DFT results

Compound, Space group, Case, Theory, Remark, Principal component of A(⁶⁷Zn) with the smallest absolute value [MHz], Intermediate-magnitude principal value of the ⁶⁷Zn hyperfine tensor [MHz], Zinc-67 hyperfine interaction along the principal axis of strongest coupling [MHz]
wurtzite ZnO, P6₃mc, "Pb atom occupying a Zn lattice site, charge +1, spin 1/2, about C3v symmetry, nucleus: Zn with 4 O at 1.97 to 1.98 Å, 5.24 Å from the atom with the most spin", HSE06 hybrid DFT, the isotropic part lacks core polarization, -0.68, -0.89, -0.89
α-Al₂O₃, -, "Si atom occupying an Al lattice site neighboring a Zn atom occupying an Al lattice site, charge +1, spin 1/2, about C1 symmetry, nucleus: Zn with 6 O at 1.92 to 2.24 Å, part of the defect, 2.07 Å from the atom with the most spin", HSE06 hybrid DFT, the isotropic part lacks core polarization, -55.0, -56.6, -114